DFT results

Compound; Symmetry; System; Functional; Remark; Result
Cu-Sn compound Cu3Sn; P6_3/mmc, #194; -; PBEsol + Boltzmann transport; the same calculation in r2SCAN missed its lab check; "phonon-limited resistivity at 673 K (along a) 17.0 μΩ cm; phonon-limited resistivity at 673 K (along c) 14.3 μΩ cm; phonon-limited resistivity at 673 K (averaged over directions) 16.0 μΩ cm"
amorphous In-Zn oxide (In:Zn = 1:3); -; "O atom (neighbours Zn at 1.94 Å (which has 4 O), In at 2.03 Å (5 O), Zn at 2.06 Å (4 O), Zn at 2.09 Å (6 O); 2.53 Å from the defect) at interstitial H (charge -1; as H on metal; nearest metals Zn at 1.7 Å, Zn at 1.7 Å, Zn at 2.9 Å, In at 2.9 Å and Zn at 3.1 Å)"; LAK ΔSCF on r2SCAN geometries; "not checked against measurements; a learned potential made the glass; usually not the lowest form at this charge; without the cell's charged background, about 0.2 eV higher per unit of positive charge"; core-level O 1s binding-energy shift (relative to its element's mean in the defect-free film) -0.56 eV
silicon-I; -; Al_Si-Pt_Si complex, charge 0, spin 1/2, about C1 symmetry, nucleus: Si with 4 Si at 2.35 to 2.36 Å, 3.77 Å from the atom with the most spin; PBEsol on HSE06 geometries; the isotropic part lacks core polarization; "isotropic ²⁹Si hyperfine coupling a -19.7 MHz; axial ²⁹Si hyperfine coupling b (A∥ = a + 2b) -3.96 MHz"
bare Ru(0001); -; Cl atom (bonded to 3 Ru of the surface) of reacted SiCl2 (split into ClSi (on Ru) and Cl (on Ru)), coverage 0.99 per nm²; r2SCAN on r2SCAN+rVV10 geometries; other products may be lower; "Bader charge of Cl (ground state) -0.46 e; Bader charge of Cl (with the core hole, counting its charge) -0.03 e; adsorbate's gain of Bader electrons with the core hole (which overstates the charge transfer) 0.61"